TiB2 in P6/mmm, F migration by the interstitial mechanism; r2SCAN+rVV10 on rescaled r2SCAN geometries (remark: not checked against measurements); activation energy for migration in the (001) plane neglecting zero-point energy 1.22 eV; E_m in the (001) plane (incl. r2SCAN ZPE) 1.19 eV
Ni2Al3 in P-3m1, #164, interstitial F diffusion; r²SCAN (remark: not checked against measurements; the barrier within one plane is at rougher settings; one hop wasn't confirmed by a DFT saddle, so a barrier may be higher; reaching this path from the most stable site may cost more); activation energy for migration in the (001) plane neglecting zero-point energy 1.18 eV; energy barrier to diffusion parallel to the (001) plane including zero-point vibrational energy 1.15 eV
TiAl3 in I4/mmm, #139, interstitial Br diffusion, at the energy minimum Br displaces one Al atom and sits on its lattice site; RPBE on rescaled r2SCAN geometries (remark: not checked against measurements); activation energy for migration in the (001) plane neglecting zero-point energy 0.98 eV; E_m in the (001) plane (incl. r2SCAN ZPE) 0.99 eV
Co in P63/mmc, #194, interstitial S diffusion, FM; RPBE (remark: not checked against measurements); activation energy for migration in the (001) plane neglecting zero-point energy 0.50 eV; energy barrier to diffusion parallel to the (001) plane including zero-point vibrational energy 0.48 eV